{"compound": "BaTiAs2", "space_group": "Cmcm", "method": "r2SCAN+rVV10", "remark": "has imaginary modes; without LO-TO splitting", "top optical phonon [cm-1]": 325}
{"compound": "Sr6YRh(BO3)6", "space_group": "R-3", "system": "holes", "method": "r2SCAN with spin–orbit coupling", "remark": "The holes are so heavy that they may hop rather than move in bands, which the calculation assumes", "Seebeck coefficient at 900 K (doping 1e+18 per cm³) [μV/K]": 776, "Seebeck coefficient at 900 K (doping 1e+19 per cm³) [μV/K]": 577, "Seebeck coefficient at 900 K (doping 1e+20 per cm³) [μV/K]": 378, "Seebeck coefficient at 900 K (doping 1e+21 per cm³) [μV/K]": 174}
{"compound": "LaCo2Ge2", "space_group": "I4/mmm", "method": "DFT-r2SCAN", "rms displacement along one axis at 0 K (La) [Å]": 0.035, "rms displacement along one axis at 0 K (Co) [Å]": 0.042, "rms displacement along one axis at 0 K (Ge) [Å]": 0.039}
{"compound": "orthorhombic Ba2In2O5", "method": "r2SCAN with spin–orbit coupling", "undoped Seebeck coefficient (a, 900 K) [μV/K]": -894, "undoped Seebeck coefficient (b, 900 K) [μV/K]": -295, "undoped Seebeck coefficient (c, 900 K) [μV/K]": -87}